Simulation summary

1. Sr<sub>2</sub>ZrTaO<sub>6</sub> (P4/mmm): r2SCAN volume 14 Å3/atom
2. t-HfO<sub>2</sub>, -1.5% (110) biaxial strain: PET-OMat-S (machine-learned potential) E(ε) − E(0) 6.303 meV atom⁻¹, mean biaxial stress (tension positive) -6.276 GPa